Calculated properties

PET-OMAD-S (machine-learned potential) gives Ga2Sb in P6_3/mmc (+1.2% uniaxial strain along [0001]) a volume of 21.5 Å³/atom.
HSE06 gives La2Ni2AsP in P-6m2 a volume of 19.7 Å³/atom.
MACE-MPA-0 (machine-learned potential) predicts that SnHfO3 in R3m (started as R3c) has a volume of 14.9 Å³/atom.
OFR2 predicts that Ba2O in P4/nmm has a volume of 40.2 Å³/atom.
HSE06 gives Hf2AlN in Immm a volume of 15.8 Å³/atom.
r²SCAN gives ordered Cd0.25Mg0.75Se in R-3m a volume of 21.2 Å³/atom.
r²SCAN gives GeSn2 in P3m1 (+4.5% uniaxial strain along [0001]) a volume of 32.0 Å³/atom.
HSE06 gives SrCaRh2Zn in Imm2 a volume of 21.4 Å³/atom.
SevenNet-0 (machine-learned potential) predicts that Ti3Rh2Pd in P4/mmm has a volume of 15.4 Å³/atom.
r²SCAN gives ScAgIn2 in Fm-3m a volume of 21.2 Å³/atom.
r²SCAN predicts that Pb5SnTe6 in C2/m (+2.25% biaxial strain in the (100) plane) has a volume of 35.2 Å³/atom.
PBEsol predicts that Rb2AuCuS2 in C2/m has a volume of 31.2 Å³/atom.
HSE03 gives CoPt8 in I4/mmm a volume of 15.0 Å³/atom.
MACE-MPA-0 (machine-learned potential) gives SrPtH4 in Immm a volume of 12.6 Å³/atom.
HSE06 gives Sr2FeAuP2 in P-6m2 (remark: not the ground state; doubtful) a volume of 22.8 Å³/atom.
r²SCAN+SOC gives SrCa3Ag6Ga2 in R3m a volume of 21.9 Å³/atom.
r²SCAN gives Cu2AlGaSTe3 in P1 a volume of 24.9 Å³/atom.
r²SCAN gives ordered GeS0.8Se0.2 in C2/m a volume of 20.2 Å³/atom.
r²SCAN predicts that Tl2SiSe3 in P-1 (-0.8% biaxial strain in the (001) plane) has a volume of 29.7 Å³/atom.
PBEsol gives Sn2Ge3C5Si2 in P1 a volume of 14.5 Å³/atom.
PBEsol predicts that K3NaCu2As2 in Pm has a volume of 25.6 Å³/atom.
MS0 gives Pt3Ni2Cd in P4/mmm (remark: doubtful) a volume of 14.1 Å³/atom.
PBEsol predicts that Ba4Bi2O in I4mm has a volume of 36.3 Å³/atom.
N12 gives Na2MgSiSe4 in I-42m a volume of 22.7 Å³/atom.